1. amorphous SiO2 surface with OH at an areal density of 4.1 nm⁻², N atom (in C8H26N4Zr; bonded to H, 2 C and Zr; donating an H bond to O; one of 2 alike) of reacted Zr(NMe2)4 (turned into C8H26N4Zr (with H2 from the slab, on O)), areal coverage of 0.69 per square nanometer: HSE06 ΔSCF on r2SCAN+rVV10 geometries (remark: not checked against measurements; one small patch, and a learned potential made the glass; the surface is metastable, as it has a lower form; other products may be lower) change in N 1s binding energy from that of N bonded to 2 C and Zr in tetrakis(dimethylamino)zirconium vapour 2.59 eV
2. β-Si3N4(0001) termination carrying 6.0 NH2 + 6.0 NH per nm², N atom (in Cl4H5HfN3Ta; bonded to 2 H, Ta and Hf) of the adsorbed product of the step Hf-N-H* + TaCl5 → Hf-N-TaCl4* + HCl (earlier: HfCl4 binds at N-H and loses Cl as HCl, then NH3 replaces the grafted group's Cl with NH2, releasing HCl (three times)), areal coverage of 0.67 per square nanometer: HSE06 ΔSCF on r2SCAN+rVV10 geometries (remark: not checked against measurements; the product may have lower forms) N 1s CLS relative to N coordinated to 3 H in an isolated NH3 molecule -3.74 eV